Calculated properties

| formula | symmetry | system | method | remark | result |
|---|---|---|---|---|---|
| SiMe3(OMe) adsorbed on Si(100)-(2×1), with one H on each dimer atom | - | not dissociated, surface concentration 0.85E14 cm-2 | CCSD(T)-corrected RPA+rSE//r2SCAN+rVV10 | not checked against measurements | adsorption energy E_ads (negative = exothermic) -0.33 eV |
| hydroxylated MgO(111), with 13.1 bridging OH per nm² | - | surface Mg atom (bonded to 5 O, and to N of the adsorbate; 1.1 Å below the adsorbate-free surface's top heavy atom; one of 3 alike) beside the adsorbed product of the step OH* + aniline → NHPh* + H2O, coverage 1.09 per nm² | r2SCAN ΔSCF on r2SCAN+rVV10 geometries | its calibration, in a metal, may not carry over; the product may have lower forms | BE(Mg 2p3/2) relative to E_vac of the surface prior to adsorption (single-line experimental calibration) 51.64 eV |
| cubic BAs | F-43m, #216 | Niᵢ, defect conc. 1E20/cm³, charge 0 | HSE06 (partly with r2SCAN force constants) + T-matrix and Boltzmann transport | the same calculation in r2SCAN missed its lab check | κL at 200 K 273 W m-1 K-1; κL at 400 K 210 W m-1 K-1; κL at 600 K 170 W m-1 K-1 |
| cyclo[C(CC)CCC(CH₂)CHCH]* + O* → cyclo[C(CC)CCC(CH)CHCH]* + OH* on Ru(10-15) | - | - | optB88-vdW//rev-vdW-DF2 | not checked against measurements | reaction energy relative to isolated adsorbed species, without coadsorbate interactions 0.72 eV |
| a-InGaZnO₄ cooled at a rate of 3 × 10¹² K/s | - | O atom (bonded to 3 In and 1 Ga; 3.22 Å from the defect) at interstitial H (charge +1; as a hydroxyl; nearest metals Zn at 2.4 Å, Zn at 2.5 Å, In at 2.6 Å, In at 2.8 Å and Ga at 3.3 Å) | DFT (r2SCAN) | not checked against measurements; a learned potential made the glass; without the cell's charged background, about 0.2 eV higher per unit of positive charge; with the core hole its sign may differ | initial-state O 1s binding energy relative to the average for oxygen in the defect-free film 0.36 eV; initial-state O 1s core-level shift (CLS) from the same atom's binding energy in the pristine structure 0.15 eV |
| O vacancy with added N near the amorphous Al₂O₃/amorphous InGaZnO₄ interface | - | 6.4 Å into the a-InGaZnO₄ from interface 1 | hybrid DFT (HSE06) | one site in one model; the glass itself may hold the carrier; the passivant doesn't stay bonded at the defect; includes a wider rearrangement of the stack; this method missed its lab check | Fermi level above the amorphous InGaZnO₄ VBM at which charge states +4 and +3 have equal formation energy 0.82 eV |
| *CH₂CHCH → *C₂H₂ + *CH₂ on the Si-terminated (111) facet of NiSi₂ | - | - | RPBE//rev-vdW-DF2 | - | activation energy from the adsorbed reactant 2.13 eV |
| monoclinic (P21/c) ZrO2 with Si on 6.25% of the cation sites and Ti on 6.25% of the cation sites | - | stress-free, one quasi-random Zr28Si2Ti2O64 cell | r2SCAN+rVV10 | the monoclinic phase is strongly distorted | mean static dielectric constant at fixed strain 20.7; lowest principal static κ at fixed strain 17.2; intermediate principal low-frequency dielectric constant at constant strain, ionic plus electronic 21.5; largest principal low-frequency dielectric constant, clamped (fixed strain) 23.5 |
| low-cristobalite SiO₂ (101) facet terminated by single silanols at 4.9/nm² | - | O atom (in a molecule with no bond to the surface; bonded to C; accepting 2 H bonds from O) of intact adsorbed 2,2,6,6-tetramethyl-3,5-heptanedione (enol), surface concentration Γ = 0.61 nm⁻² | r2SCAN+rVV10 | - | bonded O–C distance 1.26 angstrom; min. accepted H-bond length (H···A, donor O) 1.50 angstrom; height above the topmost non-hydrogen atom of the adsorbate-free surface 1.6 angstrom |
| reaction Ni(Me-amd)* → Ni* + Me-amd* on Al/Ni-terminated NiAl(110) precovered with 4.3 CN per nm² | - | 0.94 nm² cell, Me-amd: N,N'-dimethylacetamidinate | r2SCAN+rVV10//rev-vdW-DF2 | the same calculation in rev-vdW-DF2 missed its lab check on clean surfaces' barriers; the surface itself rearranges; the saddle has no imaginary mode on a rigid slab; the layer rearranges into a higher form than its reference, and a lower one may exist; the search may have missed a lower arrangement of the layer | activation energy from the adsorbed reactant 0.21 eV |
| sinoite (Si₂N₂O) | - | Al_Si–V_N, charge -1, spin 1/2, about C1 symmetry, nucleus: Si with 1 O at 1.65 Å and 2 N at 1.74 to 1.76 Å, with the most spin | DD-PBE0 on HSE06 geometries | the isotropic part lacks core polarization | isotropic part of the ²⁹Si hyperfine tensor -724 MHz; silicon-29 dipolar hyperfine coupling constant (A∥ − A_iso)/2 -37.9 MHz |
| gallium zinc oxide (amorphous, 5 Ga per 1 Zn) | - | O atom (bonded to 3 Ga; 3.99 Å from the defect) at an O vacancy holding one H (charge -1; as H on metal; the missing O was bonded to 3 Ga; nearest metals Ga at 1.5 Å, Ga at 1.7 Å, Ga at 2.1 Å, Ga at 3.2 Å and Ga at 3.4 Å) | LAK on r2SCAN geometries | such values missed their lab check; a learned potential made the glass; metals trap two of the electrons, and in HSE06 such forms are almost never as stable as charge +1 | ¹⁷O quadrupolar coupling constant C_Q 5.44 MHz |
| Si-H scission by F⁻ (aq., SiH₂(SiH₃)-H cluster for Si) | - | 3 extra explicit H2O, [etchant] = 1 M, associative pathway | ωB97M-V/C-PCM//B3LYP-D4 | this method missed its lab check | Δ‡G at 25 °C (greatest increase from the reactants or any preceding local minimum) 108.6 kJ mol⁻¹; log10 of the Eyring rate constant per bond (s⁻¹) at 25 °C and 1 M etchant -6.2 |
| polar orthorhombic (Pca21) Hf0.5Zr0.5O2 with Ti on 6.25% of the cation sites | - | (111) film at +1% biaxial strain, one quasi-random Hf15Zr15Ti2O64 cell, uniform polarization reversal with oxygen crossing the cation planes, through Pbcm | DFT (LDA) | the same calculation in r2SCAN+rVV10 missed its lab check; real films switch at far lower fields | intrinsic coercive field from max. dE/dP along the path, forward switching 15.7 MV/cm; intrinsic coercive field from the maximum slope of the switching path, backward 16.9 MV/cm |
| monoclinic HfO₂ | P2₁/c, #14 | Ag_Hf, μ_tot(q = 0) = 1 μB, μ_tot(q = -1) = 0 μB | DD-r2SCAN | one charge is never the lowest (negative U); such barriers missed their lab check, and real ones can be far lower | activation barrier for capture of an electron at charge 0, Marcus model 2.29 eV |
| α-AlF₃(01-12) at its fivefold-coordinated site | - | reaction Al* + 3 F* + 2 SiCl4(g) → Al vacancy + AlFCl2(g) + 2 SiFCl3(g) at a top Al atom (originally bonded to 5 F), 1.92 nm^2 surface supercell | ωB97M-V//r2SCAN+rVV10 | r2SCAN+rVV10 missed its lab check on which materials etch | energy change of the overall reaction per etched atom 4.85 eV |